Computed values

Compound & Space group & Method & Result \\
\hline
strontium oxyorthosilicate (Sr$_{3}$SiO$_{5}$) & I4/mcm, No. 140 & r2SCAN & ab-plane effective electron mass 0.48 m₀; electron effective mass along c 0.44 m₀ \\
Ag2 F8 Ni1 Sn1 & P2/m, No. 10 & r²SCAN+U & electron effective mass along an axis tilted 5 degrees from [101] 0.51 m₀; electron effective mass along the b axis 0.55 m₀; electron effective mass along an axis tilted 11 degrees from [10$\bar{1}$] 0.65 m₀ \\
Ca1 O6 V2 Zn1 & P$\bar{1}$, No. 2 & r²SCAN+U & electron effective mass m$_{e}$* at 2° from a 2.5 m₀; effective mass m$_{n}$* for electrons 16° away from the c axis 14 m₀; effective mass of electrons (7° from the normal to the a–c plane) 20 m₀ \\
Cl8 Li2 Np1 Pb1 & P$\bar{1}$, No. 2 & r²SCAN+rVV10 & electron effective mass along an axis tilted 10 degrees from [01$\bar{1}$] 26 m₀; electron mass in a direction 10° away from the perpendicular to the b–c plane 37 m₀ \\